Computed values

formula & symmetry & case & theory & remark & result \\
\hline
Sn4SiGe3 & Pmm2 & - & DFT-r2SCAN & - & mean atomic volume 28.3 Å3/atom \\
TaCo & Pm-3m & lattice fixed to that of VCo & HSEsol & without LO-TO splitting & top zone-centre optical mode 285 cm⁻¹ \\
ReAlSn & I4mm & - & WC & doubtful: the gap is so narrow that the bands may be inverted & mh* (harmonic average over directions) 0.632 m0 \\
LiAuH2 & R-3m & -3% uniaxial strain parallel to [11-20] & mBJ & - & calculated electronic band gap 0.87 eV \\